Simulation summary

Compound, Space group, Theory, Remark, Result
Al₂Pt₃Cu₂ intermetallic, R3m, EAM (force field), doubtful: it relaxed to a cell whose proportions differ from the given one's by over 8%, compression modulus 154 GPa
magnesium lanthanum bismuth oxide Mg₂LaBiO₆, R3, MACE-MPA-0 (machine-learned potential), -, second-order elastic constant C44 50.00 GPa; polycrystalline Poisson's ratio ν (Hill average) 0.279; longitudinal sound speed in the polycrystalline material 5.240 km s⁻¹; shear sound speed (polycrystalline) 2.902 km s⁻¹; elastic-constant Debye temperature T_D 408.1 K
sodium chromium hafnium telluride NaCrHfTe₄, Cm, SevenNet-0 (machine-learned potential), -, volume 31 Å^3/atom
IrNi₆Ag intermetallic, P4/mmm, SevenNet-0 (machine-learned potential), -, second-order elastic constant C44 93.50 GPa; polycrystalline Poisson's ratio ν (Hill average) 0.356; longitudinal sound speed in the polycrystalline material 4.939 km s⁻¹; shear sound speed (polycrystalline) 2.336 km s⁻¹; elastic-constant Debye temperature T_D 340.6 K